DFT results

GaAs (gallium arsenide) (F-43m), Te_As at the Ga core of the perfect 60° dislocation, Burgers vector 1/2⟨110⟩, line along ⟨110⟩, glide plane (111), core structure: glide set, with a 5/7 ring and a single period, one defect per 16.0 Å of line by r2SCAN -> distance from Te to its nearest atom (in the bulk, charge +1) 2.68 Å, Löwdin charge of Te (in the bulk, charge +1) 0.30 e